Computed values

revTPSS gives Ti₂W₃NbC₃ in No. 156 a density of states within about 0.2 eV of the Fermi level of 0.441 states/eV per atom.
optB88-vdW gives IrPtNiSi3 in R3m a density of states within about 0.2 eV of the Fermi level of 0.482 states/eV per atom.
PBEsol gives Zn₃STe₂ in No. 164 a density of states within about 0.2 eV of the Fermi level of 0.345 states/eV per atom.
r2SCAN+D3(BJ) predicts that TiVS4 in P2/m has a density of states within about 0.2 eV of the Fermi level of 0.355 states/eV per atom, a spin polarisation near the Fermi level of 82.66 %, a shear modulus (Hill average) of 30.92 GPa, a Young's modulus (Hill average) of 74.87 GPa, a largest spin moment on one atom of 1.129 μB and a Poisson's ratio (Hill average) of 0.210.
LDA gives WTaSe₃S in No. 6 (+0.75% biaxial strain parallel to (001)) a density of states within about 0.2 eV of the Fermi level of 0.499 states/eV per atom.
LDA gives AlCuIrNb in No. 216 (at the lattice parameters of NbCoCuAl) a density of states within about 0.2 eV of the Fermi level of 0.299 states/eV per atom and a mean Fermi velocity of 2.086 10⁵ m/s.
rVV10+SOC gives ZnCuSr₂ in No. 160 a density of states within about 0.2 eV of the Fermi level of 0.672 states/eV per atom.
PBEsol gives MgHfNiZn in F-43m (on the lattice of MgHfPtZn) a density of states within about 0.2 eV of the Fermi level of 0.588 states/eV per atom, a mean Fermi velocity of 4.000 10⁵ m/s, a largest spin moment on one atom of 0.000 μB, a Drude plasma energy (mean over directions) of 4.073 eV and a resistivity times mean free path, ρλ (mean over directions) of 13.65 10⁻¹⁶ Ω m².
AM05+SOC gives Sc₂SbTe in No. 187 a density of states within about 0.2 eV of the Fermi level of 0.516 states/eV per atom and a mean Fermi velocity of 4.099 10⁵ m/s.
PBEsol gives Zn₇Pd in No. 225 a density of states within about 0.2 eV of the Fermi level of 0.236 states/eV per atom.
r2SCAN+SOC gives CuAg₂Pt₃ in No. 164 (+2% [112̄0] uniaxial strain, lateral dimensions fixed) a density of states within about 0.2 eV of the Fermi level of 0.423 states/eV per atom.
PBEsol predicts that Mo₂LaSi₂N in No. 139 has a density of states within about 0.2 eV of the Fermi level of 0.426 states/eV per atom, a Drude plasma energy (mean over directions) of 2.962 eV, a Drude plasma energy (in the basal plane) of 3.478 eV, a Drude plasma energy (along c) of 1.455 eV, a resistivity times mean free path, ρλ (mean over directions) of 23.30 10⁻¹⁶ Ω m² and a resistivity times mean free path, ρλ (in the basal plane) of 17.10 10⁻¹⁶ Ω m².